Cs4SiCN4 [C2/m] was studied in r2SCAN meta-GGA, where its electron effective mass equals 0.62 m_0.
Within LMBJ, AgZn$_2$AlS$_4$ [I$\bar{4}$2m] is found to have an electron effective mass of 0.28 m_0.
Within TASK, CaSnN2 [I-42d, no. 122] is found to have an electron effective mass of 0.34 m_0.
Within r2SCAN meta-GGA, Zn4Al3GaP4O4 [P1] is found to have an electron effective mass of 0.24 m_0.
Within r2SCAN+rVV10, CdB$_2$GeO$_6$ [R$\bar{3}$] is found to have an electron effective mass of 0.48 m_0.
Within GLLB-SC, BaMgAsH [P3m1] (remark: doubtful) is found to have an electron effective mass of 0.39 m_0.
Within PBEsol+D3, Zn$_3$Se$_2$Te [P3m1] is found to have an electron effective mass of 0.10 m_0.
Cs$_2$MnF$_2$Cl$_4$ [I4/mmm] was studied in WC, where its electron effective mass equals 1.29 m_0.